DFT results

Compound, Symmetry, Case, Functional, Remark, Result
a-Al2O3 (7.2 OH/nm²), -, "surface Al atom (bonded to 4 O, and to O of the adsorbate; 1.8 Å below the adsorbate-free surface's top heavy atom) beside reacted CF3COOH (split into C2F3O2 (on Al) and H (on O)), adsorbate coverage of 0.90 per nm²", r2SCAN on r2SCAN+rVV10 geometries, "one small patch, and a learned potential made the glass; the surface is metastable, as it has a lower form; other products may be lower", "Bader charge of Al (ground state) 2.52 e; Bader charge of Al (with the core hole, counting its charge) 2.98 e"
the reaction Si(CH3)3(N(CH3)2)* → Si(CH3)3* + N(CH3)2* on Mo(110), -, -, harmonic transition-state theory on r2SCAN+rVV10//rev-vdW-DF2, "the same calculation in rev-vdW-DF2 missed its lab check on barriers; a lower path, on which other bonds change too, may exist; only an estimate, as no saddle converged", "log10 of the forward rate constant in s⁻¹ (200 °C) 3.4; log10 of the forward rate constant in s⁻¹ (300 °C) 4.9; log10 of the forward rate constant in s⁻¹ (400 °C) 6.0; log10 of the backward rate constant in s⁻¹ (300 °C, per site at unit coverages) -5.3; log10 of the reaction probability per collision from the gas (300 °C) -2.1"
gas-phase dissociation CuF(dmap)⁺ → CuF⁺ + dmap, -, dmap: 1-dimethylamino-2-propoxo, ωB97M-V//ωB97X-D3(BJ), not checked against measurements; a ground state's spin is unsure; the ion is at best metastable, dissociation energy at 0 K 5.14 eV
clean Ru(0001) surface, -, "reaction Ru(tmm)(CO)3 → Ru(tmm)(CO)2* + CO* (Ru(tmm)(CO)3 = tricarbonyl(trimethylenemethane)ruthenium) at a full inhibitor layer of N,N-dimethylaniline (bound by PhNMe2 → C8H10N* + ½ H2; 1.9 per nm²), A = 1.57 nm² per cell", r2SCAN+rVV10, "not checked against measurements; the inhibitors move aside, over an unknown barrier", reaction energy (from the separated reactants to the adsorbed products) -1.16 eV
NH2-terminated α-cristobalite SiO2(101) surface (4.9 groups per nm²), -, "reaction N-H* + Si2Cl6 → N-Si(SiCl3)Cl2* + HCl (first ligand exchange; SiCl3 = trichlorosilyl), A = 1.63 nm² per surface cell", ωB97M-V//r2SCAN+rVV10 with a CCSD(T) cluster correction, "not checked against measurements; the surface is metastable, as it has a lower form", "adsorption energy before reaction (negative if bound) -0.89 eV; reaction energy (from the separated reactants to the separated products) -0.38 eV; reaction energy (from the separated reactants to the adsorbed products, before desorption) -0.71 eV; desorption energy of the gaseous product 0.34 eV"
amorphous In-Zn-O with In:Zn = 1:1, -, "In atom (bonded to 5 O; 3.67 Å from the defect) at interstitial H (charge -1; as a hydroxyl; nearest metals In at 2.3 Å, In at 2.7 Å, Zn at 2.8 Å, In at 2.8 Å and Zn at 3.0 Å)", DFT (r2SCAN), "such values missed their lab check, which had only other elements; a learned potential made the glass; it may ionize in a larger cell; metals trap two of the electrons, and in HSE06 such forms are almost never as stable as charge +1; includes a lasting rearrangement of the glass", quadrupole coupling C_Q of ¹¹⁵In -164 MHz; field-gradient asymmetry η 0.58
MoSi2, I4/mmm, "jump of one host Si atom into a neighboring Si vacancy, 2.63 Å jump with fractional vector -0.5, -0.5, -0.17", RPBE + a wind-force scattering model, "the same calculation in r2SCAN missed its lab check; the scattering model may not suit this case; may be far off, as the crystal has few carriers; its sign is often wrong in transition metals", "electron-wind coefficient K, the wind's effective charge times the resistivity (negative if pushed along the electron flow) (current along the jump) 40 μΩ cm"
Cl_O in a-InGaZnO4 (cooling rate 3 K/ps), -, "at an O site with original Ga–O bond lengths of 1.89, 1.89 and 1.92 Å, EF at the CBM, referenced to ½Cl2 and ½O2", hybrid DFT (HSE06), a learned potential made the glass; not checked against measurements; one site in one model; includes a lasting rearrangement of the glass, formation energy (charge +1) 1.59 eV; formation energy (charge -1) 3.17 eV